First-principles data

Calculations on ZnSbO2Cl (No. 11) with r2SCAN+rVV10 yield an electrons' distance to the next band at their edge of 0.93 eV, a holes' least distance to the next band, among the states near their edge of 0.64 eV, a hole mass in the lightest direction of 0.73 mₑ, a hole mass in the heaviest direction of 4.64 mₑ, a distance from the holes' edge to the other spin's of 0.00 eV and a holes' distance to the next band at their edge of 0.92 eV.
With r2SCAN+rVV10, we obtain for LiKSi2O5 (No. 4) an electrons' distance to the next band at their edge of 2.66 eV, a holes' least distance to the next band, among the states near their edge of 0.00 eV, a hole mass in the lightest direction of 10.89 mₑ, a distance from the holes' edge to the other spin's of 0.00 eV and a holes' distance to the next band at their edge of 0.09 eV.
With r2SCAN+rVV10, we obtain for niobium dioxide fluoride (NbO2F) (No. 9) an electrons' distance to the next band at their edge of 1.70 eV, a holes' least distance to the next band, among the states near their edge of 0.00 eV, a hole mass in the lightest direction of 2.12 mₑ, a hole mass in the heaviest direction of 7.10 mₑ, a distance from the holes' edge to the other spin's of 0.00 eV and a holes' distance to the next band at their edge of 0.26 eV.
With r²SCAN, we obtain for NaBiO2 (C2/c) an electrons' distance to the next band at their edge of 1.61 eV, a holes' least distance to the next band, among the states near their edge of 0.65 eV, a hole mass in the lightest direction of 0.45 mₑ, a hole mass in the heaviest direction of 2.98 mₑ, a distance from the holes' edge to the other spin's of 0.00 eV and a holes' distance to the next band at their edge of 0.70 eV.
Calculations on wurtz-kesterite ZnAg2SiS4 with r²SCAN yield an electrons' distance to the next band at their edge of 1.11 eV, a holes' least distance to the next band, among the states near their edge of 0.19 eV, a hole mass in the lightest direction of 0.93 mₑ, a hole mass in the heaviest direction of 1.64 mₑ, a distance from the holes' edge to the other spin's of 0.00 eV and a holes' distance to the next band at their edge of 0.31 eV.
With r2SCAN+rVV10, we obtain for CrNiPr2Sr2O8 (No. 38) an electrons' distance to the next band at their edge of 2.86 eV, a holes' least distance to the next band, among the states near their edge of 0.08 eV, a hole mass in the lightest direction of 0.42 mₑ, a distance from the holes' edge to the other spin's of 0.46 eV and a holes' distance to the next band at their edge of 0.34 eV.
With r2SCAN+rVV10, we obtain for oxalonitrile (C2N2) (No. 61) an electrons' distance to the next band at their edge of 0.26 eV, a holes' least distance to the next band, among the states near their edge of 0.01 eV, a hole mass in the lightest direction of 2.93 mₑ, a hole mass in the heaviest direction of 6.61 mₑ, a distance from the holes' edge to the other spin's of 0.00 eV and a holes' distance to the next band at their edge of 0.07 eV.
Calculations on ilmenite-type lithium metaarsenate with r²SCAN yield an electrons' distance to the next band at their edge of 1.96 eV, a holes' least distance to the next band, among the states near their edge of 0.00 eV, a hole mass in the lightest direction of 3.35 mₑ, a hole mass in the heaviest direction of 6.62 mₑ, a distance from the holes' edge to the other spin's of 0.00 eV and a holes' distance to the next band at their edge of 0.13 eV.
With r²SCAN, we obtain for ordered MgSe0.2S0.8 (No. 166) an electrons' distance to the next band at their edge of 1.15 eV, a holes' least distance to the next band, among the states near their edge of 0.00 eV, a hole mass in the lightest direction of 0.74 mₑ, a distance from the holes' edge to the other spin's of 0.00 eV and a holes' distance to the next band at their edge of 0.00 eV.
Calculations on ScBiO4 (No. 65) with r2SCAN+rVV10 yield an electrons' distance to the next band at their edge of 4.50 eV, a holes' least distance to the next band, among the states near their edge of 0.51 eV, a hole mass in the lightest direction of 1.41 mₑ, a hole mass in the heaviest direction of 2.15 mₑ, a distance from the holes' edge to the other spin's of 0.00 eV and a holes' distance to the next band at their edge of 0.60 eV.
With r2SCAN+rVV10, we obtain for SrNdAlO4 (I4mm) an electrons' distance to the next band at their edge of 1.87 eV, a holes' least distance to the next band, among the states near their edge of 0.09 eV, a hole mass in the lightest direction of 0.92 mₑ, a hole mass in the heaviest direction of 47.81 mₑ, a distance from the holes' edge to the other spin's of 0.00 eV and a holes' distance to the next band at their edge of 0.43 eV.
With r²SCAN, we obtain for In4GeS4 (Pa-3) an electrons' distance to the next band at their edge of 1.11 eV, a holes' least distance to the next band, among the states near their edge of 0.00 eV, a hole mass in the lightest direction of 1.34 mₑ, a hole mass in the heaviest direction of 1.34 mₑ, a distance from the holes' edge to the other spin's of 0.00 eV and a holes' distance to the next band at their edge of 0.00 eV.
With r²SCAN, we obtain for MgTeO4 (No. 13) an electrons' distance to the next band at their edge of 2.38 eV, a holes' least distance to the next band, among the states near their edge of 0.13 eV, a hole mass in the lightest direction of 2.30 mₑ, a hole mass in the heaviest direction of 8.29 mₑ, a distance from the holes' edge to the other spin's of 0.00 eV and a holes' distance to the next band at their edge of 0.87 eV.
With r2SCAN+rVV10, we obtain for GaSr2SbO6 (No. 12) an electrons' distance to the next band at their edge of 4.03 eV, a holes' least distance to the next band, among the states near their edge of 0.04 eV, a hole mass in the lightest direction of 1.07 mₑ, a hole mass in the heaviest direction of 4.26 mₑ, a distance from the holes' edge to the other spin's of 0.00 eV and a holes' distance to the next band at their edge of 0.12 eV.
With r2SCAN+rVV10, we obtain for CuMgInTe3 (C2221) an electrons' distance to the next band at their edge of 0.48 eV, a holes' least distance to the next band, among the states near their edge of 0.01 eV, a hole mass in the lightest direction of 0.66 mₑ, a hole mass in the heaviest direction of 0.87 mₑ, a distance from the holes' edge to the other spin's of 0.00 eV and a holes' distance to the next band at their edge of 0.01 eV.
Calculations on GaInS3 (No. 169) with r2SCAN+rVV10 yield an electrons' distance to the next band at their edge of 0.44 eV, a holes' least distance to the next band, among the states near their edge of 0.00 eV, a hole mass in the lightest direction of 1.82 mₑ, a hole mass in the heaviest direction of 4.58 mₑ, a distance from the holes' edge to the other spin's of 0.00 eV and a holes' distance to the next band at their edge of 0.04 eV.
With r²SCAN, we obtain for SnAu2O3 (No. 19) an electrons' distance to the next band at their edge of 0.16 eV, a holes' least distance to the next band, among the states near their edge of 0.02 eV, a hole mass in the lightest direction of 1.19 mₑ, a hole mass in the heaviest direction of 2.15 mₑ, a distance from the holes' edge to the other spin's of 0.00 eV and a holes' distance to the next band at their edge of 0.15 eV.
With r2SCAN+rVV10, we obtain for KHg(NO3)Cl2 (P63/mmc) an electrons' distance to the next band at their edge of 0.00 eV, a holes' least distance to the next band, among the states near their edge of 0.00 eV, a hole mass in the lightest direction of 26.85 mₑ, a distance from the holes' edge to the other spin's of 0.00 eV and a holes' distance to the next band at their edge of 0.04 eV.
With r2SCAN+rVV10, we obtain for cadmium oxyorthosilicate (Cd3SiO5) (No. 129) an electrons' distance to the next band at their edge of 3.41 eV, a holes' least distance to the next band, among the states near their edge of 0.00 eV, a hole mass in the lightest direction of 1.32 mₑ, a hole mass in the heaviest direction of 2.98 mₑ, a distance from the holes' edge to the other spin's of 0.00 eV and a holes' distance to the next band at their edge of 0.00 eV.
Calculations on WBiBaKO6 (No. 216) with r2SCAN+rVV10 yield an electrons' distance to the next band at their edge of 0.39 eV, a holes' least distance to the next band, among the states near their edge of 1.40 eV, a hole mass in the lightest direction of 0.34 mₑ, a hole mass in the heaviest direction of 0.34 mₑ, a distance from the holes' edge to the other spin's of 0.00 eV and a holes' distance to the next band at their edge of 1.53 eV.
Calculations on wurtz-stannite CdAg2GeS4 with r2SCAN+rVV10 yield an electrons' distance to the next band at their edge of 1.23 eV, a holes' least distance to the next band, among the states near their edge of 0.01 eV, a hole mass in the lightest direction of 0.39 mₑ, a hole mass in the heaviest direction of 2.26 mₑ, a distance from the holes' edge to the other spin's of 0.00 eV and a holes' distance to the next band at their edge of 0.05 eV.